chalcopyrite CuBSe₂; MVS; strong-absorption edge at α = 10 × 10⁴ cm⁻¹ 3.083 eV; reflectivity at 589 nm 25.81 %; refractive index n (λ = 589 nm) 3.066; k (589 nm) 0.000; refractive index n (λ = 193 nm) 2.721; k (193 nm) 1.387
GeSi₆C (R3m); DFT (r2SCAN); lattice parameter a 3.710 angstrom; lattice parameter c 36.47 angstrom; density ρ 2.901 g/cc; average nearest-neighbor distance ⟨d_NN⟩ 2.192 angstrom